First-principles data

Within DFT-r2SCAN, orthorhombic CsNOTi [No. 29] is found to have an effective mass of holes in the a direction of 1.7 m₀ and a m*_h,∥c of 16 m₀.
Within DFT-r2SCAN, tetragonal Ir3NiSn4Sr2 [No. 115] is found to have a real part of the dielectric function at 633 nm of -5.7 and an imaginary permittivity ε″ at 633 nm of 13.
monoclinic In2LaMg3 [No. 12] was studied in DFT-r2SCAN, where its ⟨q_Bader⟩(La) equals 1.26 e, its ⟨q_Bader⟩(Mg) equals 1.23 e and its ⟨q_Bader⟩(In) equals -2.48 e.
Within r2SCAN+rVV10, triclinic C9H12N2O7S [No. 2] is found to have a ⟨q_Bader⟩(C) of 0.43 e, a ⟨q_Bader⟩(H) of 0.37 e, a ⟨q_Bader⟩(O) of -1.31 e, a ⟨q_Bader⟩(N) of -1.25 e and a ⟨q_Bader⟩(S) of 3.39 e.